First-principles data

| Compound | Method | Remark | Result |
|---|---|---|---|
| R-3c LaAlO$_{3}$ (11-20) (distorted by relaxation)/Pm-3m RuAl (110) interface | r2SCAN+rVV10 | an idealized interface; this method failed its lab check | inverse interface capacitance with relaxed ions 0.4 m²/F; added equivalent oxide thickness with relaxed ions 0.1 Å |
| film of MgAg on GaN (10-10) | r2SCAN with HSE06 band edges | this method failed its lab check | electron barrier 1.22 eV; hole barrier 1.93 eV |
| film of RuB$_{2}$ on β-Ga$_{2}$O$_{3}$ (010) | DFT-r2SCAN | - | interface energy 1.84 J/m² |
| film of Sc$_{5}$Si$_{3}$ on CdTe (001) | r2SCAN with HSE06 band edges | this method failed its lab check | electron barrier 0.49 eV; hole barrier 0.75 eV |